When Fe in place of Ti paired with a vacancy of O at the 180° domain wall on (100) in tetragonal PbTiO3 (with a and b clamped to SrTiO3, charge +1, defect at (0.5, 0.5, 0.5) and (0.5, 0.5, 0) of the non-polar parent's cell, one defect per 65 Å² of wall, wall moving held flat) is calculated with PBEsol on r2SCAN+rVV10 geometries (remark: not checked against measurements; the defect partly reverses its neighbours; uncorrected for its images' field, which can attract the wall), the energy barrier for the domain wall to step through the defect in the easier direction is 0.189 eV, the barrier to the wall stepping through the defect in the less favourable direction is 0.191 eV, the largest overall uphill energy for the domain wall to get past the defect, easier of the two directions is 0.478 eV and the overall energy barrier for the domain wall to pass the defect, harder direction is 0.577 eV.